{"compound": "Al12 Co1", "space_group": "I4/mmm", "system": "(0 0 1)-oriented surface", "method": "DFT-r2SCAN", "surface energy γ [J/m^2]": 1.03}
{"compound": "Nd3Cu4Ge4", "space_group": "Immm", "system": "(011) surface", "method": "DFT-r2SCAN", "surface energy γ [J/m^2]": 1.23}
{"compound": "Os2 Si1 Ti1", "space_group": "Fm-3m", "system": "(3 3 1)-oriented surface", "method": "DFT-r2SCAN", "surface energy γ [J/m^2]": 3.18}
{"compound": "Cu", "space_group": "Fm-3m", "system": "(3 1 1)-oriented surface", "method": "DFT-PBE", "surface energy γ [J/m^2]": 1.57, "measured": "Cu (Fm-3m): mean surface energy 1.73 J/m²"}
{"compound": "BaAgAs", "space_group": "P-6m2", "system": "(10-11) surface", "method": "DFT-r2SCAN", "surface energy γ [J/m^2]": 0.75}
{"compound": "Sn3 Y5", "space_group": "P6_3/mcm", "system": "(11-20)-oriented surface", "method": "DFT-r2SCAN", "surface energy γ [J/m^2]": 1.32}
{"compound": "Ba2 Pd2 Zn1", "space_group": "C2/c", "system": "(1 1 0)-oriented surface", "method": "DFT-r2SCAN", "surface energy γ [J/m^2]": 0.51}
{"compound": "Hf1 V2", "space_group": "I4_1/amd", "system": "(1 1 0)-oriented surface", "method": "DFT-r2SCAN", "surface energy γ [J/m^2]": 2.36}
{"compound": "half-Heusler LuNiBi", "space_group": "F-43m", "system": "(1 0 0)-oriented surface, NSP calculation", "method": "r2SCAN+rVV10", "remark": "may be polar", "surface energy γ [J/m^2]": 1.54}
{"compound": "VMn", "space_group": "P4/nmm", "system": "(100) surface, no spin", "method": "DFT-PBE", "surface energy γ [J/m^2]": 3.11}
{"compound": "C1 Hf4 S1", "space_group": "Pnma", "system": "(1 0 1)-oriented surface", "method": "DFT-r2SCAN", "surface energy γ [J/m^2]": 1.75}
{"compound": "Ir2 Rb1 Sb2", "space_group": "I4/mmm", "system": "(0 0 1)-oriented surface", "method": "DFT-r2SCAN", "surface energy γ [J/m^2]": 0.29}
{"compound": "La3 N6 Ta2", "space_group": "I4/mmm", "system": "(1 0 3)-oriented surface", "method": "DFT-r2SCAN", "surface energy γ [J/m^2]": 1.49}
{"compound": "Ba2PtAg", "space_group": "P21/m", "system": "(102) surface", "method": "DFT-r2SCAN", "surface energy γ [J/m^2]": 0.44}
{"compound": "Ge1 Se1 Ti1", "space_group": "P4/nmm", "system": "(0 0 1)-oriented surface", "method": "DFT-r2SCAN", "surface energy γ [J/m^2]": 0.28}
{"compound": "Cs1 Ir2 P2", "space_group": "I4/mmm", "system": "(0 0 1)-oriented surface, a different cut", "method": "DFT-PBE", "surface energy γ [J/m^2]": 0.49}
{"compound": "CuCdI3", "space_group": "P-31m", "system": "(10-12) surface", "method": "r2SCAN+rVV10", "surface energy γ [J/m^2]": 0.21}
{"compound": "hexagonal K3Sb", "system": "(10-10)-oriented surface", "method": "r2SCAN+rVV10", "remark": "may be polar", "surface energy γ [J/m^2]": 0.45}
{"compound": "CsPtGe2Sb", "space_group": "I4mm", "system": "(001) surface", "method": "r2SCAN+rVV10", "surface energy γ [J/m^2]": 0.41}
{"compound": "Cu1 S1", "space_group": "P6_3mc", "system": "(11-22)-oriented surface", "method": "DFT-r2SCAN", "surface energy γ [J/m^2]": 0.55}
{"compound": "Hf5Ir2Pt9", "space_group": "C2/m", "system": "(001) surface", "method": "DFT-r2SCAN", "surface energy γ [J/m^2]": 1.60}
{"compound": "B2 Th1", "space_group": "P6/mmm", "system": "(20-21)-oriented surface", "method": "DFT-PBE", "surface energy γ [J/m^2]": 1.91}
{"compound": "half-Heusler YPdBi", "space_group": "F-43m", "system": "(1 0 0)-oriented surface, a different cut", "method": "r2SCAN+rVV10", "surface energy γ [J/m^2]": 1.27}
{"compound": "Pb1 Sr1", "space_group": "Cmcm", "system": "(0 1 0)-oriented surface", "method": "DFT-PBE", "surface energy γ [J/m^2]": 0.31}